Simulation summary

Crystal, Symmetry, System, Method, Result
CsHS, "P2_1/m, monoclinic", -, MACE-MPA-0 (machine-learned potential), volume per atom 31.1 Å^3/atom
CoMn2Ni, P4/mmm, on the lattice of CoPt2Ni, PBEsol, average nearest-neighbour interatomic distance 2.612 Å; average distance from the Mn site to its 12 nearest neighbors 2.635 Å